LAK on r²SCAN geometries run on Ga-Zn-O in the amorphous phase (Ga:Zn at. ratio 2:1), H atom (neighbours Ga at 1.60 Å (which has 3 O), Ga at 1.94 Å (4 O); nearest O at 2.40 and 2.60 Å) at an O vacancy with two H 3.4 and 5.8 Å away (charge +2; as one H on metal and a hydroxyl; the missing O was bonded to 2 Ga and 1 Zn; the metals nearest to the vacant site are Ga at 1.7 Å, Ga at 2.0 Å, Zn at 2.2 Å, Ga at 3.3 Å and Zn at 3.4 Å) (remark: such values missed their lab check, which had only other elements; a learned potential made the glass; includes a lasting rearrangement of the glass) finished: quadrupole coupling C_Q of ²H = 0.067 MHz, field-gradient asymmetry η = 0.33